Calculated properties

MnAlCm3S7 (P6_3); r²SCAN; average atomic basin volume of manganese from Bader analysis 10.7 Å3; average atomic basin volume of aluminum from Bader analysis 5.0 Å3; mean atomic basin volume of curium from Bader analysis 19.3 Å3; average atomic basin volume of sulfur from Bader analysis 26.5 Å3
YScCr2Si2C (Cm); r²SCAN; occupied Si 3p band centre relative to EF -3.19 eV; 2p orbital population per C atom (occupied states) 3.3; occupied C 2p band centre relative to EF -3.43 eV
Y6C2O (C2/m); r2SCAN+rVV10; reflectivity for light of wavelength 450 nm 29 %; reflectivity for light of wavelength 550 nm 32 %; reflectivity for light of wavelength 633 nm 36 %; reflectivity for light of wavelength 650 nm 38 %
RbMnW2O8 (C2/m); r2SCAN+U; Vzz(Rb) -4.75 ×10²¹ V/m²; EFG asymmetry parameter η at the Rb site 0.12; modulus of the rubidium nuclear quadrupole coupling e²Qq/h 15.3 MHz; max. NQR freq. (Rb) 7.69 MHz; Vzz(Mn) -4.81 ×10²¹ V/m²; EFG asymmetry parameter η at the Mn site 0.06
Cu8Au4Ga (Pmm2); r²SCAN; average atomic basin volume of copper from Bader analysis 11.7 Å3; average atomic basin volume of gold from Bader analysis 19.1 Å3; average atomic basin volume of gallium from Bader analysis 13.7 Å3
K3TcO3 (Cmcm); r²SCAN; energy above the hull (EAH) 0.0 meV atom⁻¹; E_coh 4.02 eV/atom; theoretical density 3.07 g cm⁻³
Li2Mg2NiRhIn2 (P-4m2); r²SCAN; Vzz(In) 1.59 ×10²¹ V/m²; EFG asymmetry parameter η at the In site 0.86; modulus of the indium nuclear quadrupole coupling e²Qq/h 29.7 MHz; max. NQR freq. (In) 4.64 MHz
Nb2NiZn (P4/mmm); r²SCAN; D(EF) 0.90 per eV per atom
Sc4PtZnGa2 (R-3m); r²SCAN; unscreened Drude ħω_p 3.61 eV; energy of the lowest-lying plasmon 13.68 eV; solar absorptance of an opaque sample 47 %; daylight transmittance of a 10 nm film 28 %; width of the energy range where the principal components of Re ε differ in sign 0.00 eV; mean imaginary dielectric constant ε₂ due to interband transitions at wavelengths of 800 to 2500 nm 26
Hf2ZrNi4As4 (Pm); r²SCAN; C11 223 GPa; C12 100 GPa; C13 99.3 GPa; C22 231 GPa; C23 111 GPa; C33 261 GPa
Cs2HfAt6 (Fm-3m); r2SCAN with spin–orbit coupling; spin-splitting energy ΔE (VB) 0.00 meV; valence-band spin-splitting strength αv 0.00 eV Å; spin splitting of the conduction band 0.00 meV; SOC-induced spin-splitting parameter α (conduction band) 0.00 eV Å
La5Rh2Pd2 (Cmce); r²SCAN; enthalpy of formation -0.73 eV/atom
KMg2FeAlSi3O12 (P1); r2SCAN+U; 3p orbital population per Si atom (occupied states) 0.9; occupied Si 3p band center relative to the valence band maximum -5.15 eV; 2p orbital population per O atom (occupied states) 5.2; occupied O 2p band center relative to the valence band maximum -2.95 eV
K2Tl2PbCl6 (C2/m); r2SCAN+rVV10; E(VB) − E(VB−1) 0.42 eV
Mn(IO3)2 (P21); r²SCAN; Vzz(Mn) 2.22 ×10²¹ V/m²; EFG asymmetry parameter η at the Mn site 0.58; modulus of the manganese nuclear quadrupole coupling e²Qq/h 17.7 MHz; max. NQR freq. (Mn) 5.02 MHz
Ni7(PO4)6 (P-1); HSE06; theoretical single-spin-channel band gap 4.65 eV